Computed values

## Ta (Im-3m), strained along the (110) plane normal, no lateral cell relaxation
r²SCAN results
d(Ta–Ta) (most elongated Ta–Ta bond, tensile strain ε = 0%): 2.860 angstrom
d(Ta–Ta) (most elongated Ta–Ta bond, tensile strain ε = 1.2%): 2.883 angstrom
d(Ta–Ta) (most elongated Ta–Ta bond, tensile strain ε = 3%): 2.918 angstrom
d(Ta–Ta) (most elongated Ta–Ta bond, tensile strain ε = 6%): 2.976 angstrom